Q: What does PBEsol give for the band of the skeletal bend at C bonded to three C, Pt and Ru (mixed with the rock of CH2 bonded to C and Ru; skeletal bend at CH bonded to two C and Pt; the 4th highest in wavenumber of 4 such; one mode per cell) at the reacting site after the step Pt(MeCp)Me3 → C9H15Pt* + H* (Pt(MeCp)Me3 dissociates at a C-H bond of the ring's methyl) on Ru(0001) with 0.25 ML of O in hcp hollows, (2×2) (supercell cross-section 1.0 nm²) (remark: such values missed their lab check in r2SCAN+rVV10; the product may have lower forms)?
A: The harm. freq. is 396 1/cm.

Task: estimate the r²SCAN+rVV10 result for the band of the symmetric Mo-Si stretch of SiH bonded to four Mo (one mode per cell) at the reacting site before the step SiH2* → SiH* + H* (earlier: SiH4 dissociates at its bond to H, then the fragment gives H to the face) on uncovered (110) face of molybdenum (supercell cross-section 1.1 nm²) (remark: such values missed their lab check in r2SCAN+rVV10).
Answer: harm. freq. 382 1/cm and harmonic frequency of the deuterated isotopologue (D replacing H) 374 1/cm

Q: What does rev-vdW-DF2 give for the band of the rock of CH3 bonded to N (the 3rd highest in wavenumber of 4 such; 5 modes per cell) at the reacting site after the step O-SiMe3* + SiH(NMe2)3 → O-SiH(NMe2)2* + SiMe3(NMe2) (earlier: SiMe3(NMe2) binds at O-H and loses NMe2 as HNMe2) on hydroxylated α-cristobalite SiO₂(101) (single silanols, 4.9 OH/nm²) (supercell cross-section 1.6 nm²) (remark: such values missed their lab check in r2SCAN+rVV10; the product may have lower forms)?
A: The intensity-weighted mean harmonic frequency is 1108 1/cm.

Task: estimate the r²SCAN+rVV10 result for the band of the Ge-Si stretch of Si bonded to three Cl and Ge (mixed with the symmetric Si-Cl stretch of Cl bonded to Si; skeletal bend at Si bonded to three Cl and Ge; one mode per cell) at the reacting site after the step SiCl2(g) + Cl* → SiCl3* (at a surface Ge atom next to Ge) on Cl-terminated Si(001)-(2×1) (supercell cross-section 2.4 nm²) (remark: the product may have lower forms).
Answer: harm. freq. 326 1/cm

Q: What does HSE06 at r²SCAN's lattice give for the C_Si-N_C associate in 4H-silicon carbide in P6₃mc, no. 186 (4H polytype, charge 0, Cs symmetry, local vibrational mode: the 2nd highest of 3, mostly of atoms other than the defect's C and N, in a phonon gap) (remark: its lab check passed, but had no case like this)?
A: The harm. freq. is 720 1/cm.

Q: What does RPBE at r²SCAN's lattice give for the B_Ga-Sc_Ga associate in wurtzite gallium nitride (charge +1, Cs symmetry, local vibrational mode: the highest of 8, mainly a stretch of N-B)?
A: The harm. freq. is 1011 1/cm.

Task: estimate the PBEsol result for the band of the N-H stretch of weakly hydrogen-bonded NH bonded to three Al (one mode per cell) at the reacting site before the step O-H* + HfCl4 → O-HfCl3* + HCl on AlN(101̄0) with 1 ML OH atop surface Al and 1 ML H atop surface N (one per site) (supercell cross-section 0.9 nm²).
Answer: harm. freq. 3205 1/cm

Task: estimate the PBEsol at r²SCAN's lattice result for the Al_Zn-Hᵢ associate in zinc-blende ZnTe (charge 0, C3v symmetry, local vibrational mode: the 3rd highest of 3, 2-fold degenerate).
Answer: harmonic frequency calculated in the 64-atom host supercell with one k-point 302 1/cm

Task: estimate the RPBE result for C on Ge's site next to N on Ge's site in diamond-cubic Ge in Fd-3m (at the measured lattice, charge -1, C3v symmetry, local vibrational mode: the 3rd highest of 3, shared by the defect's N and C) (remark: the cell may be too small).
Answer: harmonic frequency calculated in the 64-atom host supercell with one k-point 304 1/cm

Task: estimate the RPBE at r²SCAN's lattice result for the N_P-Va_P associate in zinc-blende gallium phosphide (charge -1, C1 symmetry, local vibrational mode: the highest of 3).
Answer: harmonic frequency calculated in the 64-atom host supercell with one k-point 491 1/cm

Task: estimate the RPBE result for N_Se in 2H-tungsten diselenide (2H polytype, at the measured lattice, charge 0, C3v symmetry, local vibrational mode: the 3rd highest of 3, mostly of atoms other than the defect's N, in a phonon gap) (remark: its lab check passed, but had no case like this).
Answer: harm. freq. 157 1/cm

Q: What does PBEsol give for the band of the O-H stretch of weakly hydrogen-bonded OH bonded to Ga and In (one mode per cell) at the reacting site after the step O-H* + Si2Cl6 → O-Si(SiCl3)Cl2* + HCl (SiCl3 = trichlorosilyl) on OH-terminated amorphous InGaZnO₄ (6.9 OH nm⁻²) (supercell cross-section 1.2 nm²) (remark: such values missed their lab check in r2SCAN+rVV10; one small patch, and a learned potential made the glass; the product may have lower forms)?
A: The harm. freq. is 3535 1/cm.

Task: estimate the r2SCAN result for the Cᵢ-Cᵢ associate in diamond (carbon) (charge 0, C1 symmetry, further mode above the host's phonon bands: the 2nd highest of 8 calculated, largest on a C with 4 C as neighbours) (remark: the defect has a further local mode, which wasn't calculated).
Answer: harm. freq. 1473 1/cm

Q: What does PBEsol at r²SCAN's lattice give for C on As's site next to a vacancy of As in zinc-blende GaAs in F-43m (charge 0, C1 symmetry, local vibrational mode: the 2nd highest of 3)?
A: The harmonic frequency calculated in the 64-atom host supercell with one k-point is 560 1/cm.

Task: estimate the PBEsol result for the band of the symmetric Mo-O stretch of O bonded to Mo and W (one mode per cell) at the reacting site after the step MoO2Cl2 → MoO2Cl* + Cl* on clean (001) facet of m-WO₃ (supercell cross-section 1.1 nm²) (remark: such values missed their lab check in r2SCAN+rVV10; the product may have lower forms).
Answer: harm. freq. 923 1/cm

Task: estimate the r2SCAN result for N on O's site next to a vacancy of O in alpha-SnO in P4/nmm (charge -1, C1 but nearly C2 symmetry, local vibrational mode: the only one) (remark: its lab check passed, but had no case like this; may lie within the host's longitudinal optical band).
Answer: harm. freq. 563 1/cm and harmonic vibrational frequency with the defect's ¹⁴N replaced by ¹⁵N 549 1/cm

Q: What does rev-vdW-DF2 give for the band of the rock of NH2 bonded to Si (mixed with the bend of CH bonded to two C and Ru; 2 modes per cell) at the reacting site after the step N-H* + RuCp2 → N-Ru(C5H5)* + CpH on (0001) face of beta-Si₃N₄ carrying 6.0 NH₂ sites and 6.0 NH sites per nm² (supercell cross-section 1.5 nm²) (remark: such values missed their lab check in r2SCAN+rVV10; the product may have lower forms)?
A: The intensity-weighted mean harmonic frequency is 889 1/cm.

Task: estimate the RPBE at r²SCAN's lattice result for the Al_Y-Si_Y associate in cubic yttrium oxide in Ia3̄, no. 206 (charge +1, C1 symmetry, local vibrational mode: the highest of 5, mainly a stretch of O-Si) (remark: its lab check passed, but had no case like this).
Answer: harm. freq. 806 1/cm

Q: What does r²SCAN+rVV10 give for the band of the bend of CH bonded to two C and Rh (mixed with the C-C stretch of CH bonded to two C and Rh; the highest in wavenumber of 6 such; 2 modes per cell) at the reacting site before the step C5H5* + H* → CpH (earlier: CpH dissociates at a bond to H) on uncovered (111) face of rhodium (supercell cross-section 1.0 nm²) (remark: such values missed their lab check in r2SCAN+rVV10)?
A: The intensity-weighted mean harmonic frequency is 1374 1/cm and the harmonic frequency of the deuterated isotopologue (D replacing H) is 1248 1/cm.

Task: estimate the PBEsol at r²SCAN's lattice result for the C_O-C_O associate in orthorhombic hafnium oxide (HfO₂) in Pca2₁, no. 29 (charge -2, at a 3-fold site of O and a 4-fold site of O, C1 symmetry, local vibrational mode: the highest of 2, mainly a stretch of C-C) (remark: its lab check passed, but had no case like this).
Answer: harm. freq. 1014 1/cm

Task: estimate the HSE06 at r²SCAN's lattice result for the B_Mg-Na_Mg associate in periclase (magnesium oxide) (charge -1, Cs symmetry, local vibrational mode: the highest of 3) (remark: its lab check passed, but had no case like this).
Answer: harm. freq. 829 1/cm

Task: estimate the r2SCAN result for the C_S-C_S associate in 2H-tungsten disulfide (2H polytype, at the measured lattice, charge -1, D3h symmetry, local vibrational mode: the 5th highest of 5, mostly of atoms other than the defect's C and C, in a phonon gap) (remark: its lab check passed, but had no case like this).
Answer: harm. freq. 203 1/cm and harmonic vibrational frequency with carbon-13 substituted for both of the defect's carbon-12 atoms 202 1/cm

Q: What does PBEsol give for the band of the rock of CH3 bonded to Si (mixed with the bend of OH bonded to two Al; the 2nd highest in wavenumber of 3 such; 2 modes per cell) at the reacting site after the step O-H* + O-SiMe2(NMe2)* → (O)2SiMe2* + HNMe2 (earlier: SiMe2(NMe2)2 binds at O-H and loses NMe2 as HNMe2) on OH-terminated α-Al₂O₃(0001) with 15.3 bridging OH nm⁻² (supercell cross-section 1.4 nm²) (remark: such values missed their lab check in r2SCAN+rVV10; the product may have lower forms)?
A: The intensity-weighted mean harmonic frequency is 767 1/cm.

Q: What does PBEsol at r²SCAN's lattice give for the Si_La-Sr_La associate in hexagonal lanthanum oxide in P3̄m1, no. 164 (charge -2, C1 symmetry, local vibrational mode: the 2nd highest of 2, mainly a stretch of O-Si) (remark: its lab check passed, but had no case like this; the structure may be metastable in r2SCAN)?
A: The harm. freq. is 643 1/cm.